Computed values

a-HfO<sub>2</sub> with an OH site density of 6.7 sites/nm², reaction [C6H5O3P]H* + HfCl4 → [C6H5O3P]HfCl3* + HCl at a full inhibitor layer of phenylphosphonic acid (bound by PhPO3H2 + OH* → PC6H5O3* + H* + H2O; 3.3 per nm²), less one molecule per cell,, cell footprint 1.19 nm² by ωB97M-V//r2SCAN+rVV10 (remark: not checked against measurements; one patch of a glass that a learned potential made) → TS energy relative to separated reactants -0.98 eV, E<sub>a</sub> from the adsorbed state 0.81 eV, adsorbed-product state energy with respect to the isolated reactants -1.32 eV, reaction energy between isolated reactants and isolated products -1.02 eV